Simulation summary

Q: What does AMSET without the carriers' screening of phonons (r2SCAN's bands fitted to HSE06's, with spin-orbit coupling) give for orthorhombic ordered Hg0.5Zn0.5Se in Pna21, No. 33 (temperature: 600, bands: hse06, carriers: electrons, doping: 19)?
A: The S (AMSET, n_e = 10¹⁹ cm⁻³, T = 600 K) is -113 μV K⁻¹, the peak n-type thermoelectric power factor S²σ at 600 K from AMSET is 3.4 μW/(cm K²), the maximum n-type power factor along the best axis at 600 K (AMSET) is 3.7 μW/(cm K²), the ratio of the maximum n-type power factor along the best axis to the worst-axis power factor at the same carrier concentration (AMSET, 600 K) is 1.2 and the maximum figure of merit zT under electron doping at 600 K using an assumed lattice thermal conductivity is 0.17.

Task: estimate the AMSET without the carriers' screening of phonons (r2SCAN's bands fitted to HSE06's, with spin-orbit coupling) result for In2Se3 in P21 (temperature: 600, bands: hse06, carriers: electrons, doping: 19).
Answer: S (AMSET, n_e = 10¹⁹ cm⁻³, T = 600 K) -268 μV K⁻¹, peak n-type thermoelectric power factor S²σ at 600 K from AMSET 8.4 μW/(cm K²), maximum n-type power factor along the best axis at 600 K (AMSET) 12.3 μW/(cm K²), ratio of the maximum n-type power factor along the best axis to the worst-axis power factor at the same carrier concentration (AMSET, 600 K) 5.3 and maximum figure of merit zT under electron doping at 600 K using an assumed lattice thermal conductivity 0.23

Task: estimate the AMSET without the carriers' screening of phonons (r2SCAN's bands fitted to HSE06's, with spin-orbit coupling) result for tetragonal Tl2InGaTe4 in P4/nbm, No. 125 (temperature: 600, bands: hse06, carriers: electrons, doping: 19).
Answer: S (AMSET, n_e = 10¹⁹ cm⁻³, T = 600 K) -411 μV K⁻¹, peak n-type thermoelectric power factor S²σ at 600 K from AMSET 18.5 μW/(cm K²), maximum n-type power factor along the best axis at 600 K (AMSET) 24.7 μW/(cm K²), ratio of the maximum n-type power factor along the best axis to the worst-axis power factor at the same carrier concentration (AMSET, 600 K) 1.6 and maximum figure of merit zT under electron doping at 600 K using an assumed lattice thermal conductivity 0.71

Task: estimate the AMSET, without screening, in r2SCAN with spin-orbit coupling result for cubic BiRhSe in P213, No. 198 (temperature: 600, carriers: electrons, doping: 19).
Answer: S (AMSET, n_e = 10¹⁹ cm⁻³, T = 600 K) -140 μV K⁻¹

Task: estimate the AMSET without the carriers' screening of phonons (r2SCAN's bands fitted to HSE06's, with spin-orbit coupling) result for tetragonal Li2HgSiTe4 in I-42m, No. 121 (temperature: 600, bands: hse06, carriers: electrons, doping: 19).
Answer: S (AMSET, n_e = 10¹⁹ cm⁻³, T = 600 K) -285 μV K⁻¹, peak n-type thermoelectric power factor S²σ at 600 K from AMSET 10.4 μW/(cm K²), maximum n-type power factor along the best axis at 600 K (AMSET) 12.8 μW/(cm K²), ratio of the maximum n-type power factor along the best axis to the worst-axis power factor at the same carrier concentration (AMSET, 600 K) 2.3 and maximum figure of merit zT under electron doping at 600 K using an assumed lattice thermal conductivity 0.46

Q: What does AMSET without the carriers' screening of phonons (r2SCAN's bands fitted to HSE06's, with spin-orbit coupling) give for orthorhombic tin(II) selenide in Pnma, No. 62?
A: The S (AMSET, n_e = 10¹⁹ cm⁻³, T = 600 K) is -269 μV K⁻¹ and the Fröhlich scattering rate for electrons in the pristine material at 600 K is 74.0 per ps.

Task: estimate the AMSET without the carriers' screening of phonons (r2SCAN's bands fitted to HSE06's, with spin-orbit coupling) result for rhombohedral NaAg3Ni2O6 in R-3c, No. 167 (temperature: 600, bands: hse06, carriers: electrons, doping: 19).
Answer: S (AMSET, n_e = 10¹⁹ cm⁻³, T = 600 K) -536 μV K⁻¹, peak n-type thermoelectric power factor S²σ at 600 K from AMSET 59.2 μW/(cm K²), maximum n-type power factor along the best axis at 600 K (AMSET) 79.0 μW/(cm K²), ratio of the maximum n-type power factor along the best axis to the worst-axis power factor at the same carrier concentration (AMSET, 600 K) 4.0 and maximum figure of merit zT under electron doping at 600 K using an assumed lattice thermal conductivity 1.79

Q: What does AMSET without the carriers' screening of phonons (r2SCAN's bands fitted to HSE06's, with spin-orbit coupling) give for tetragonal digallium pentatelluride in I4/m, No. 87 (temperature: 600, bands: hse06, carriers: electrons, doping: 19)?
A: The S (AMSET, n_e = 10¹⁹ cm⁻³, T = 600 K) is -356 μV K⁻¹, the peak n-type thermoelectric power factor S²σ at 600 K from AMSET is 31.5 μW/(cm K²), the maximum n-type power factor along the best axis at 600 K (AMSET) is 42.9 μW/(cm K²), the ratio of the maximum n-type power factor along the best axis to the worst-axis power factor at the same carrier concentration (AMSET, 600 K) is 1.7 and the maximum figure of merit zT under electron doping at 600 K using an assumed lattice thermal conductivity is 1.07.

Task: estimate the AMSET without the carriers' screening of phonons (r2SCAN's bands fitted to HSE06's, with spin-orbit coupling) result for Ag2CuTaTe4 in P-42m (temperature: 600, bands: hse06, carriers: electrons, doping: 19).
Answer: S (AMSET, n_e = 10¹⁹ cm⁻³, T = 600 K) -499 μV K⁻¹, peak n-type thermoelectric power factor S²σ at 600 K from AMSET 16.0 μW/(cm K²), maximum n-type power factor along the best axis at 600 K (AMSET) 20.7 μW/(cm K²), ratio of the maximum n-type power factor along the best axis to the worst-axis power factor at the same carrier concentration (AMSET, 600 K) 1.5 and maximum figure of merit zT under electron doping at 600 K using an assumed lattice thermal conductivity 0.71

Q: What does AMSET without the carriers' screening of phonons (r2SCAN's bands fitted to HSE06's, with spin-orbit coupling) give for orthorhombic RbNbSe3 in P212121, No. 19 (temperature: 600, bands: hse06, carriers: electrons, doping: 19)?
A: The S (AMSET, n_e = 10¹⁹ cm⁻³, T = 600 K) is -446 μV K⁻¹, the peak n-type thermoelectric power factor S²σ at 600 K from AMSET is 3.2 μW/(cm K²), the maximum n-type power factor along the best axis at 600 K (AMSET) is 9.2 μW/(cm K²), the ratio of the maximum n-type power factor along the best axis to the worst-axis power factor at the same carrier concentration (AMSET, 600 K) is 57.1 and the maximum figure of merit zT under electron doping at 600 K using an assumed lattice thermal conductivity is 0.18.

Task: estimate the AMSET without the carriers' screening of phonons (r2SCAN's bands fitted to HSE06's, with spin-orbit coupling) result for tetragonal Cu2AuTaTe4 in P-42m, No. 111 (temperature: 600, bands: hse06, carriers: electrons, doping: 19).
Answer: S (AMSET, n_e = 10¹⁹ cm⁻³, T = 600 K) -417 μV K⁻¹, peak n-type thermoelectric power factor S²σ at 600 K from AMSET 16.3 μW/(cm K²), maximum n-type power factor along the best axis at 600 K (AMSET) 21.9 μW/(cm K²), ratio of the maximum n-type power factor along the best axis to the worst-axis power factor at the same carrier concentration (AMSET, 600 K) 4.0 and maximum figure of merit zT under electron doping at 600 K using an assumed lattice thermal conductivity 0.69

Q: What does AMSET without the carriers' screening of phonons (r2SCAN's bands fitted to HSE06's, with spin-orbit coupling) give for tetragonal CuGaGeTe4 in I-4, No. 82 (temperature: 600, bands: hse06, carriers: electrons, doping: 19)?
A: The S (AMSET, n_e = 10¹⁹ cm⁻³, T = 600 K) is -336 μV K⁻¹, the peak n-type thermoelectric power factor S²σ at 600 K from AMSET is 19.8 μW/(cm K²), the maximum n-type power factor along the best axis at 600 K (AMSET) is 22.8 μW/(cm K²), the ratio of the maximum n-type power factor along the best axis to the worst-axis power factor at the same carrier concentration (AMSET, 600 K) is 1.7 and the maximum figure of merit zT under electron doping at 600 K using an assumed lattice thermal conductivity is 0.74.

Task: estimate the AMSET without the carriers' screening of phonons (r2SCAN's bands fitted to HSE06's, with spin-orbit coupling) result for Na2In2Bi2Sb5As in Pm.
Answer: S (AMSET, n_e = 10¹⁹ cm⁻³, T = 600 K) -208 μV K⁻¹ and Fröhlich scattering rate for electrons in the pristine material at 600 K 71.8 per ps

Task: estimate the AMSET, without screening, in r2SCAN with spin-orbit coupling result for monoclinic SbAsTe3 in C2/m, No. 12 (temperature: 600, carriers: electrons, doping: 19).
Answer: S (AMSET, n_e = 10¹⁹ cm⁻³, T = 600 K) -199 μV K⁻¹

Q: What does AMSET without the carriers' screening of phonons (r2SCAN's bands fitted to HSE06's, with spin-orbit coupling) give for BaCaSn in Pnma (temperature: 600, bands: hse06, carriers: electrons, doping: 19)?
A: The S (AMSET, n_e = 10¹⁹ cm⁻³, T = 600 K) is -259 μV K⁻¹, the peak n-type thermoelectric power factor S²σ at 600 K from AMSET is 6.7 μW/(cm K²), the maximum n-type power factor along the best axis at 600 K (AMSET) is 13.5 μW/(cm K²), the ratio of the maximum n-type power factor along the best axis to the worst-axis power factor at the same carrier concentration (AMSET, 600 K) is 5.0 and the maximum figure of merit zT under electron doping at 600 K using an assumed lattice thermal conductivity is 0.33.

Task: estimate the AMSET without the carriers' screening of phonons (r2SCAN's bands fitted to HSE06's, with spin-orbit coupling) result for monoclinic InSbSe3 in C2/m, No. 12 (temperature: 600, bands: hse06, carriers: electrons, doping: 19).
Answer: S (AMSET, n_e = 10¹⁹ cm⁻³, T = 600 K) -226 μV K⁻¹, peak n-type thermoelectric power factor S²σ at 600 K from AMSET 3.6 μW/(cm K²), maximum n-type power factor along the best axis at 600 K (AMSET) 5.0 μW/(cm K²), ratio of the maximum n-type power factor along the best axis to the worst-axis power factor at the same carrier concentration (AMSET, 600 K) 2.5 and maximum figure of merit zT under electron doping at 600 K using an assumed lattice thermal conductivity 0.19